Bi_Ge at the 90° Shockley partial in germanium (Ge) (space group Fd-3m, cubic) (Burgers vector 1/6⟨112⟩, line along ⟨110⟩, glide plane (111), core structure: glide set, with the double-period reconstruction, one defect per 16.1 Å of line) was studied in r2SCAN meta-GGA (remark: this method missed its lab check in Si), where its defect–dislocation binding energy at E_F = E_V + 0.02 eV, positive for attraction equals 0.39 eV and its defect–dislocation binding energy at E_F = E_V + 0.24 eV, positive for attraction equals 0.39 eV.